Computed values

InAlC (space group F-43m) by optB88-vdW → N(EF) 0.297 states/eV per atom
CsRbSn2Cl6 (space group P4/mmm) by DFT (LDA) (remark: doubtful: the gap is so narrow that the bands may be inverted) → conduction-band effective mass 0.07 m₀
PbSnPt5 (space group P4/mmm) by PET-MAD-S 1.6 (machine-learned potential) → atomic volume 18.2 A^3/atom
GeSi7 (space group Cm), started as Cm by DFT-PBEsol → density 2.734 g cm⁻³, nearest-neighbor distance averaged over all atoms 2.358 Å, unit-cell edge length a 12.82 Å, unit cell dimension b 3.872 Å, c-axis lattice parameter 6.692 Å, conventional unit cell angle β 100.1 deg
ordered Ga0.5Al0.5N (space group P3m1) by DFT-PBE → elastic tensor component C33 368.8 GPa, elastic tensor component C44 96.93 GPa, Poisson's ratio (Hill) 0.246, calculated Vickers hardness (empirical relation) 16.93 GPa, polycrystalline longitudinal sound velocity 8.487 km s⁻¹, shear sound speed (polycrystalline) 4.925 km s⁻¹
ordered AgGaSe0.5S1.5 (space group P1), +2.4% biaxial strain in the (001) plane, other dimensions held by SevenNet-l3i5 (machine-learned potential) (remark: doubtful) → energy relative to the unstrained structure 8.969 meV/atom, mean biaxial stress (tension positive) 2.423 GPa
BiSbS2I2 (space group Pmn21), +1% uniaxial strain along [100] by PBE+D3(BJ) → atomic volume 29.4 A^3/atom
sodium lanthanum titanate (NaLaTi2O6) (space group Pmm2), at 5 GPa by DFT-r2SCAN (remark: doubtful) → reciprocal of the direction-averaged inverse hole effective mass 1.190 m₀
Mn4AgO8 (space group R-3m) by MS2 (remark: doubtful) → D(E) averaged from about 0.4 eV below to about 0.4 eV above EF 0.245 states/eV per atom, spin polarization around the Fermi energy -99.96 %
Na2Au2TeSe (space group P4mm) by PET-MAD-S 1.6 (machine-learned potential) → formation enthalpy -0.51 eV per atom
HgAc4LiGe2 (space group R-3m) by DFT-r2SCAN → unit-cell edge length a 5.590 Å, c-axis lattice parameter 27.52 Å, density 8.435 g cm⁻³, nearest-neighbor distance averaged over all atoms 3.372 Å
Al12MoTaTi2 (space group P4/mmm) by PET-OMat-S (machine-learned potential) → atomic volume 15.6 A^3/atom
AuNa2KO2 (space group I4mm) by PBEsol+D4 (remark: doubtful) → reciprocal of the direction-averaged inverse hole effective mass 2.002 m₀
ordered Mg0.5Zn0.5Se (space group P63mc), at 2 GPa by GLLB-SC → theoretical electronic band gap 3.23 eV
In6NiFe2La (space group Pmmn) by DFT-PBE → maximum atom-resolved spin moment 2.290 μ_B
CoCdF4 (space group Cmmm) by vdW-DF-cx → theoretical electronic band gap 0.15 eV
Hf3ZrO8 (space group Pmm2) by DFT-PBEsol (remark: doubtful) → reciprocal of the direction-averaged inverse hole effective mass 1.250 m₀
ilmenite-type magnesium metatitanate, +2% biaxial strain in the (0001) plane, other dimensions held by DFT-PBEsol → theoretical electronic band gap 3.47 eV; vs observed: unstrained MgTiO3 (geikielite, R-3): band gap = 3.7 eV
LiNaSe (space group P4/nmm) by PET-MAD-S 1.6+D3(BJ) (machine-learned potential) → lowest optical phonon frequency at Γ (imaginary shown as negative) 107.6 1/cm
Y2In3N5 (space group Immm) by WC (remark: doubtful: the gap is so narrow that the bands may be inverted) → conduction-band effective mass 0.06 m₀
Zr2TiO6 (space group Immm), at 3 GPa by rigid-ion Morse (force field) (remark: without LO-TO splitting) → highest phonon wavenumber at q = 0 (without LO–TO splitting) 873 1/cm
SnCoCuPd (space group Pmm2) by PET-OMat-S (machine-learned potential) → atomic volume 14.7 A^3/atom
ordered Mg0.2Cd0.8S0.6Se0.4 (space group Cm) by DFT-PBE → formation enthalpy -0.65 eV per atom
BiSbO2Se2 (space group Cmmm) by MACE-MPA-0 (machine-learned potential) (remark: doubtful: it relaxed to a cell whose proportions differ from the given one's by over 8%; without LO-TO splitting) → highest phonon wavenumber at q = 0 (without LO–TO splitting) 466 1/cm